DFT results

beta-Mo2HfO8 in C2/c, Ta replacing Hf, 1 in 4; DFT-LDA (remark: doubtful: it includes the strain energy of another functional's geometry); substitutional energy: 2.45 eV
SnNbTi2 in P4/mmm, Hf replacing Ti, 1 in 16; OFR2 (remark: doubtful: it includes the strain energy of another functional's geometry); substitutional energy: 0.23 eV
scheelite-type MoSrO4 in I4_1/a, Sc replacing Sr, 1 in 4; GGA-PBEsol; substitutional energy: 1.30 eV
AlGaMgO4 in C2/m, Cd replacing Ga, 1 in 6; HSE; substitutional energy: 5.23 eV
Cu2YMg2Ge2 in R-3m, In replacing Ge, 1 in 8; GGA-PBEsol; substitutional energy: 0.92 eV
Sc2In3Ga3N8 in P3m1, B substituting for Ga (site 1 of 3), 1 in 12; optB88-vdW (remark: doubtful: it includes the strain energy of another functional's geometry); substitutional energy: 0.84 eV
GaIr6Ru in P4/mmm, Zn replacing Ga, 1 in 4; GGA-PBEsol; substitutional energy: 0.48 eV
stannite HgCu2GeS4 in I-42m, Se replacing Cu, 1 in 8; r²SCAN (remark: doubtful); substitutional energy: 2.55 eV
In3PAs2 in Pm, Ge replacing P (site 1 of 2), 1 in 4; DFT-LDA (remark: doubtful: it includes the strain energy of another functional's geometry); substitutional energy: 1.19 eV
Y2V2O7 in C2/m, Cl substituting for O (site 3 of 3), 1 in 21; GGA-PBEsol; substitutional energy: 2.84 eV
AuPd2AgO4 in P2/m, N replacing O (3-fold site), 1 in 12; r²SCAN; substitutional energy: 2.94 eV
GaRh2CaSi in I4mm, In replacing Ga, 1 in 5; GGA-PBEsol; substitutional energy: 0.94 eV
BiTe2Br4 in P-1, Sb substituting for Te (site 2 of 2), 1 in 8; r²SCAN+rVV10; substitutional energy: 0.25 eV
Fe2KRbSe4 in C2, Ni replacing Fe (site 2 of 2), 1 in 8; GGA-PBEsol; substitutional energy: 0.70 eV
ZrTi3N4 in Pmmm, Bi substituting for Ti (site 1 of 2), 1 in 12; GGA-PBEsol; substitutional energy: 7.96 eV
CaB12Sn in Fm-3m, C replacing B, 1 in 48; r²SCAN+rVV10; substitutional energy: 0.77 eV
Ca5Ge3 in I4/mcm, As replacing Ge (9-fold site), 1 in 12; MACE-MPA-0 (machine-learned potential); substitutional energy: -0.96 eV
Ti6C5F in C2/m, O replacing C (site 2 of 3), 1 in 20; HSE; substitutional energy: -3.08 eV
AuZn4Ga in P4/mmm, Ge substituting for Ga, 1 in 4; r²SCAN+D3(BJ) (remark: doubtful); substitutional energy: 0.46 eV
Ir3TiLa2Si4 in C222, In replacing Si (site 2 of 3), 1 in 12; PET-OMAD-S (machine-learned potential); substitutional energy: 1.58 eV
Ru4Ir in R-3m, Pt substituting for Ir, 1 in 7; PET-OMat-S (machine-learned potential); substitutional energy: 0.08 eV
GaMn6Ge in P-6m2, Fe replacing Mn (site 2 of 2), 1 in 18; SevenNet-0 (machine-learned potential); substitutional energy: -0.17 eV
Bi2S2Se, I replacing Se in a sheet, 1 in 7; MACE-MPA-0 (machine-learned potential); substitutional energy: 0.09 eV
beta-PbO2 in P42/mnm, Br substituting for O, 1 in 16; WC; substitutional energy: 0.75 eV